Co4AgAl5 (P4/mmm), (110) surface, 6.0 Å film by HSE → WF 4.63 eV
Au2Mg4Ca (P42/mnm, no. 136), (001) slab, 4.4 Å thick by r²SCAN+SOC (remark: doubtful) → WF 3.50 eV